Computed values

crystal, symmetry, case, theory, free-carrier plasma energy [eV]
NaBaAg, P6̄m2, -, "r²SCAN, from the optical spectrum", 3.19
Ir₃Pd₃Pt₄H₂, P4̄m2, "wavelength: 633, thickness: 10", "PBEsol, from the optical spectrum", 6.00
TlPbTe₂Cl₂, P4mm, -, "r²SCAN+rVV10, from the optical spectrum", 5.32
Pt2ZnGa2Si, P-4m2, "wavelength: 532, thickness: 10", "PBEsol, from the optical spectrum", 7.06
SrGa₃Ge, I4mm, -, "r²SCAN, from the optical spectrum", 5.25
Ti₂CF₂ MXene, -, -, "r²SCAN+rVV10, from the optical spectrum", 4.28
Na₂Sr₂Hg, P4/mmm, -, "r²SCAN, from the optical spectrum", 3.34
YCo₄B₄, P4₂/nmc, -, "r²SCAN, from the optical spectrum", 2.20
CaPd₂Zn₃, P6/mmm, "wavelength: 532, thickness: 10", "PBEsol, from the optical spectrum", 6.05
CaRh₂P₂, I4/mmm, "wavelength: 800, thickness: 10", "PBEsol, from the optical spectrum", 3.13
BaBiO3, Pm-3m, -, "r²SCAN, from the optical spectrum", 4.06
YAu₂Zn, Fm3̄m, -, "r²SCAN, from the optical spectrum", 6.77